harmonic transition-state theory on RPBE//rev-vdW-DF2 gives the reaction Rh(C2H4)2(acac)* → Rh(C2H4)2* + acac* on Rh(211) precovered with 11.2 H per nm² (1.78 nm² cell, acac: acetylacetonate) (remark: may be too fast, as any rise to the separated fragments isn't counted) a log10 of the unblocked reaction probability per gas-surface encounter at 300 °C (no blocking by the layer) of -15.4. r2SCAN+rVV10//rev-vdW-DF2 gives Mo(CH2CHCHCH2)(CH2CHCCH2)* dissociation into Mo(CH2CHCHCH2)* and CH2CHCCH2* on O-precovered Mo(110) (8.0 O/nm²) (1.12 nm² cell) (remark: the same calculation in rev-vdW-DF2 missed its lab check on clean surfaces' barriers; the layer rearranges into a higher form than its reference, and a lower one may exist; DFT didn't follow the whole path) an energy barrier for the surface reaction from the adsorbed initial state of 1.36 eV and a reverse activation barrier from the separately adsorbed products of 1.30 eV. HSE06 on r2SCAN geometries gives an O atom (bonded to 4 In; 3.65 Å from the defect) at interstitial H (charge +1; as a hydroxyl; nearest metals Zn at 2.4 Å, In at 2.6 Å, Zn at 2.8 Å, In at 2.9 Å and In at 2.9 Å) in amorphous In-Zn-O with In:Zn = 2:1 (remark: such values missed their lab check; a learned potential made the glass) an oxygen-17 quadrupolar coupling C_Q of -3.11 MHz. GGA-PBEsol predicts that layered hexagonal (held flat) AlN with Zn on 8.33% of the cation sites and Ti on 8.33% of the cation sites (clamped to the wurtzite phase's (0001) plane at -2% biaxial strain, one quasi-random Al40Zn4Ti4N48 cell) (remark: not checked against measurements) has an energy relative to the wz film of 470.5 meV per formula unit. optB88-vdW//rev-vdW-DF2 predicts that the reaction Hf(CH3O)(MeCp)2(CH3)(NH2)* → Hf(CH3O)(MeCp)2(CH3)(NH)* + H* on Hf/N-terminated HfN(100) (remark: this method puts whole depositions too far uphill) has a reaction energy at infinite separation of the adsorbed species of -0.26 eV. RPBE//r2SCAN+rVV10 predicts that the reaction HI(g) → I(surface) + 1/2 H2(g) on I adsorbed on clean TiN(100), coverage 5.6 nm⁻² (0.71 nm² cell) (remark: not checked against measurements) has a mean ΔE_rxn from zero up to this coverage of -1.04 eV. ωB97X-D3(BJ) predicts that gaseous Mo(C2H5)(C6H6)I(CO)2 has a permanent dipole moment of 6.63 D. r2SCAN+rVV10 + harmonic transition-state theory on rescaled r2SCAN geometries and vibrations predicts that Br migration by the interstitial mechanism in AuAl2 (space group Fm-3m) (remark: not checked against measurements; the lowest interstitial has a host atom off its site, which may take a high barrier to reach; in the undisturbed crystal it would dissolve less, bind to vacancies much more strongly and perhaps move faster; the barrier differs much at the rougher settings that chose the path; most of the impurity would be trapped at vacancies, so a measured diffusivity would be lower; reaching this path from the most stable site may cost more) has a common logarithm of the diffusion constant in m² s⁻¹ at 100 °C of -17.5, a common logarithm of the diffusion constant in m² s⁻¹ at 400 °C of -13.0, a common logarithm of the diffusion constant in m² s⁻¹ at 800 °C of -10.9, an activation energy for diffusion from the Arrhenius slope at 400 °C of 0.75 eV and a log₁₀ of the diffusivity prefactor in m²/s at 400 °C of -7.3. ωB97X-D3(BJ) predicts that the transition state for gas-phase ligand exchange between HfCl4 and BBr3 to give HfBrCl3 and BBr2Cl (singlet path, step 1 of 2) has a Hf–Cl distance (bond broken in the reaction) of 2.41 Å, a MBO(Hf–Cl) for the bond broken during the reaction of 0.88, a B–Br distance (bond broken in the reaction) of 1.98 Å, a MBO(B–Br) for the bond broken during the reaction of 1.03, a Hf-Br bond distance (bond that forms during the reaction) of 2.86 Å and a MBO of the Hf–Br bond that forms in the reaction of 0.38. r²SCAN predicts that a (111)-oriented surface of CuZn (space group #221) (16.9 Å slab, relaxed in the 1×1 cell, cut between atomic planes 0.84 Å apart, with Zn outermost on one side and Cu on the other, on the side cut with Cu outermost, for the Zn atom 2.36 Å below the outermost atom) (remark: may depend on the slab's thickness) has an out-of-plane displacement Δz from the bulk site (positive outward) of -0.11 Å, a lateral displacement relative to the bulk-terminated position of 0.00 Å, a q_Bader of 0.20 e and a shortest zinc-copper distance of 2.36 Å. r²SCAN predicts that Mo_Ni at the Σ5 (310)[001] STGB of CsCl-type NiAl (substituting for Ni 2.0 Å from the boundary plane, one solute atom per 0.78 nm²) (remark: not checked against measurements) has a segregation energy relative to a substitutional site in bulk NiAl (negative = favorable segregation) of -0.40 eV. ωB97M-V//ωB97X-D3(BJ) gives the gas-phase dissociative ionization e⁻ + Nb(O)H(OiPr)2 → Nb(O)H(OiPr) + OiPr⁺ (rearranged) + 2 e⁻ (remark: not checked against measurements) a thermochemical threshold Eth(0 K) of 10.48 eV. HSE06 (partly with r2SCAN force constants) + T-matrix predicts that phosphorus replacing oxygen (P_{O}) in alpha-Al2O3 (charge +5, P relaxed off the site, like an interstitial beside a vacancy) (remark: not checked against measurements; the defect's scattering is probably a little low; a charged defect's resonance can depend on the cell's size) has a ν_res, lowest resonant scattering frequency of phonons, sharp or broad, from phase shifts of 3.8 THz. r2SCAN on r2SCAN+rVV10 geometries gives the reaction Si-Si + H2S → Si-SH + H-Si of one molecule with one Si-Si bond in hydrogenated amorphous silicon carbide (SiC:H) with 42% H (modelled as Si40C44H60) (at one 2.47 Å bond picked as typical, with the attacked Si bonded to 3 C and 1 Si, and the leaving Si to 3 C and 1 Si at angles of 101°, 110° and 119° to the bond) (remark: not checked against measurements; the glass is a bond-switching model) an energy of the unreacted molecule adjacent to the bond vs. the isolated molecule and guest-free glass of 2.44 eV. r2SCAN+rVV10//rev-vdW-DF2 gives the reaction HF* → F* + H* on Ru/Si-terminated CsCl-type RuSi(110) precovered with 14.4 F per nm² (0.97 nm² cell) (remark: the same calculation in rev-vdW-DF2 missed its lab check on clean surfaces' barriers; the layer has a lower arrangement that the search missed; the surface itself rearranges; counts from the reactant's rearranged layer; the search may have missed a lower arrangement of the layer; may include a further rebuilding of the surface; the layer is metastable; it binds differently on the clean surface) a transition-state energy relative to that on the clean surface, both referenced to the gas phase of 0.59 eV. binary-encounter-Bethe (BEB) theory on Hartree-Fock orbitals with an ωB97M-V threshold predicts that gaseous PdCp2 (name: bis(cyclopentadienyl)palladium) (remark: not checked against measurements; a ground state's spin is unsure) has a peak value of the total electron ionisation cross-section Q_ion of 27.1 Å² and a peak position of the electron-impact ionization cross section of 74 eV. ωB97X-D3(BJ) predicts that the reactant complex of the gas-phase reaction Ru(C2H5)Cp(CO)2 + Si(O)(OSiH3)2 → Ru(OSi(OSiH3)2(CH2CH3))Cp(CO)2 (singlet; second reactant: a molecular model of a silanone, which is an Si=O; surface modeled: silica) has a Ru–C distance (bond broken in the reaction) of 2.13 Å, a MBO(Ru–C) for the bond broken during the reaction of 0.90, a Ru-O bond distance (bond that forms during the reaction) of 3.94 Å, a MBO of the Ru–O bond that forms in the reaction of 0.00, a Si-C bond distance (bond that forms during the reaction) of 5.41 Å and a MBO of the Si–C bond that forms in the reaction of 0.00. transition-state theory on r2SCAN+rVV10 predicts that a single Co atom adsorbed on the Cu(111) surface at 1/4 ML Cl coverage (remark: not checked against measurements; the search for paths was incomplete; the added element's arrangement is assumed; the prefactor is assumed, and may be tenfold off) has a per-path rate constant for hopping in the lowest-barrier direction at 25 °C of 5.9e+09 s⁻¹, a per-path rate constant for hopping in the lowest-barrier direction at 100 °C of 3e+10 s⁻¹, a per-path rate constant for hopping in the lowest-barrier direction at 250 °C of 2.1e+11 s⁻¹ and a per-path rate constant for hopping in the lowest-barrier direction at 400 °C of 6.4e+11 s⁻¹. r2SCAN on HSE06 geometries predicts that magnesium replacing silicon neighboring titanium replacing silicon (Mg_{Si}–Ti_{Si}) in 4H-SiC (space group #186) (4H polytype, charge -1, spin 1/2, on the quasi-cubic site of Si and the quasi-cubic site of Si, about C1 symmetry, nucleus: Si with 4 C at 1.85 to 1.88 Å, 1.85 Å from the atom with the most spin) has a spin-up minus spin-down electron count in the atom's Voronoi cell of 0.000 electrons. r2SCAN+rVV10 gives an N atom (in C8H23N2Si; bonded to 2 C and Si) of reacted SiH2(NEt2)2 (turned into C8H23N2Si (with H from the slab, on Ru)) on H_fcc/Ru(0001) at θ_H = 1 (coverage 0.63 per nm²) (remark: other products may be lower) a length of the shortest nitrogen–carbon bond of 1.46 Å, a maximum N–C bond length of 1.47 Å, a r(N-Si) of 1.72 Å and a perpendicular height above the outermost heavy atom of the adsorbate-free substrate of 3.4 Å. PBEsol on r2SCAN geometries predicts that an extra Ir atom in amorphous Ga2O3 (charge +1, Fermi level at mid-gap, mean over cells' lowest sites) (remark: not checked against measurements; a learned potential made the glass) has a solution energy with respect to elemental bulk Ir of 1.64 eV and an insertion energy relative to an isolated Ir atom of -6.74 eV. ωB97M-V/C-PCM//B3LYP-D4 predicts that the wet acid-etch step hydrolysing the Y-O bond of Y(OH)2(H2O)-OSi(OH)3, a cluster model of Y silicate, with H3O⁺ in water (3 further explicit waters, etchant at 1 mol/L, hydrolysis) (remark: this method missed its lab check; the change with temperature is unreliable; the metal has fewer neighbors than in many solids, so may react far more easily than its film; the metal may hold too few waters; ωB97M-V's barriers on metals are below measured ones; forms with a further bridge, which can be much lower, were left out) has a log10 of the pseudo-first-order Eyring rate constant per bond in s⁻¹ at 80 °C and 1 mol/L etchant of 4.6 and a log10 of the pseudo-first-order Eyring rate constant per bond in s⁻¹ at 160 °C and 1 mol/L etchant of 5.9. r2SCAN on r2SCAN+rVV10 geometries predicts that an F atom (bonded to Ti of the surface) of reacted ClF3 (split into ClF2 (on O) and F (on Ti)) on clean (101)-oriented anatase-type TiO2 surface (coverage 0.86 per nm²) (remark: other products may be lower) has a ground-state QTAIM charge of F of -0.63 e, a Q_Bader of F (final state, incl. core-hole charge) of 0.02 e and an increase in the adsorbate's Bader electron population with the core hole (an overestimate of the charge transfer) of 0.29. r2SCAN+rVV10 predicts that the etch reaction CuO(s) + 2 Hacnac(g) → Cu(acnac)2(g) + H2O(g) (acnac = 4-iminopent-2-en-2-olate) of crystalline CuO (space group P21/c) (remark: r2SCAN+rVV10 distorts this crystal's cell) has an overall energy of reaction per atom etched of 0.10 eV. transition-state theory on RPBE//r2SCAN+rVV10 gives the ligand transfer F* + CH3COCl → Cl* + CH3COF, which hands Cl to a top Zr atom (originally bonded to 6 F) on β-ZrF4(100) slab (1.54 nm² cell) (remark: r2SCAN+rVV10 missed its lab check on barriers; a higher saddle may lie on the way; a lower path may exist) a common logarithm of the reaction frequency per free site in s⁻¹ at 150 °C, gas supplied at 1 Torr of -9.6, a common logarithm of the reaction frequency per free site in s⁻¹ at 250 °C, gas supplied at 1 Torr of -7.7 and a common logarithm of the reaction frequency per free site in s⁻¹ at 350 °C, gas supplied at 1 Torr of -6.4. r²SCAN gives an O atom (bonded to 1 In and 2 Zn; 2.91 Å from the defect) at interstitial H (charge +1; as a hydroxyl; nearest metals In at 2.6 Å, In at 2.7 Å, In at 2.8 Å, Zn at 3.0 Å and In at 3.1 Å) in amorphous In-Zn-O with In:Zn = 1:1 (remark: not checked against measurements; a learned potential made the glass; without the cell's charged background, about 0.2 eV higher per unit of positive charge; with the core hole its sign may differ) an initial-state oxygen 1s core-electron binding energy minus its mean value in the film without defects of -0.41 eV and an initial-state contribution to the O 1s binding energy shift, referenced to the same atom with no defect present of 0.03 eV. rev-vdW-DF2 gives one Na atom adsorbed on Si(111) with each topmost Si atom capped by a single Cl (remark: the same calculation in r2SCAN+rVV10 missed its lab check on metal adatoms) a ΔE_ads from the free atom (negative = exothermic) of -1.847 eV. RPBE//r2SCAN+rVV10 predicts that the etch step (*NH)Si(CH3)3 + H2O(g) → *NH2 + Si(CH3)3(OH)(g) (H2O breaking the last Si-N back bond) on α-cristobalite SiO2(101) with 4.9 single silanols per nm² (1.63 nm² cell) (remark: not checked against measurements) has a pre-reaction adsorption energy (negative = favorable) of -0.22 eV, a ΔE_rxn with reactants and products at infinite separation of -0.39 eV, a reaction energy ΔE at the most favourable site found (isolated reactants to isolated products) of -0.49 eV and a ΔE (separated reactants → adsorbed products) of -0.35 eV. r2SCAN with HSE06 band edges gives palladium replacing zirconium (Pd_{Zr}) in ordered Hf0.5Zr0.5O2 (space group #65) (in the growth that favours it most, with chemical potentials relative to the elements of -0.08 eV for Pd and -9.04 eV for Zr) (remark: the host itself is unstable; the chemical potentials are unsure; not checked against measurements) a formation energy at the VBM for charge state 0 of 1.41 eV, a formation energy at the VBM for charge state -1 of 3.83 eV, a formation energy at the VBM for charge state -2 of 6.44 eV, a formation energy at the VBM for charge state -3 of 10.61 eV, a formation energy at the VBM for charge state -4 of 14.86 eV and a midgap formation energy of 1.14 eV. LDA predicts that Hf0.5Zr0.5O2 (Pca2₁) ((101) film at +1% biaxial strain, one quasi-random Hf16Zr16O64 cell, uniform polarization reversal with oxygen crossing the cation planes, through Pbcm) (remark: not checked against measurements) has a ferroelectric switching barrier of 168.5 meV per formula unit and a spontaneous polarisation along c, taken as half the switched charge of 67.9 μC/cm2. r2SCAN with half a core hole predicts that an O atom (neighbours Ga at 1.85 Å (which has 4 O), Ga at 1.99 Å (6 O), In at 2.07 Å (6 O)) in amorphous In-Ga-Zn-O (In:Ga:Zn = 2:2:1) (defect-free, quenched sample 7, rearranged to a lower form, 1 eV broadening, energy scale calibrated to ZnO's measured peak) (remark: such values missed their lab check; a learned potential made the glass) has a rising-edge energy at 0.25 Mb in the O K-edge absorption spectrum of 531.71 eV, a spectral centroid Ec of the oxygen K-edge absorption in the range 528 to 548 eV of 538.94 eV, an oxygen K-edge absorption peak energy (1st of 4 peaks) of 534.5 eV, a hν at the 2nd of 4 O K-edge absorption maxima of 537.7 eV, an O K-edge absorption peak energy (3rd of 4 peaks) of 541.6 eV and an E_peak (O K-edge XAS, peak 4 of 4) of 545.0 eV. rev-vdW-DF2 gives a bilayer of HfSSe (Se-Hf-S from the bottom) on SnS2 sliding from AbC AbC to AbC BcA stacking (sites lettered from the bottom, anions in capitals, strained to a common lattice) (remark: not checked against measurements) an in-plane lattice constant of 3.675 Å, a change in electrostatic potential difference across the slab (vacuum above minus vacuum below) of 33.4 mV and a switchable vertical polarization in 2D (half the absolute difference in areal dipole density between the two states) of 0.148 pC/m.